DFT results

[AM05] tetragonal MnSbSrZn (space group P4/nmm) (remark: not the ground state): theoretical VBM–CBM gap = 0.00 eV
[HSE06] rhombohedral AlB₂LuO₆ (space group R3̄), +0.8% biaxial strain in the (0001) plane: theoretical VBM–CBM gap = 7.70 eV
[HSE06] rhombohedral AlInLa₂O₆ (space group R3̄), on the lattice of La2ScAlO6: theoretical VBM–CBM gap = 6.27 eV
[HISS] rhombohedral Cu₂Pt₂Zn (space group R3̄m): theoretical VBM–CBM gap = 0.00 eV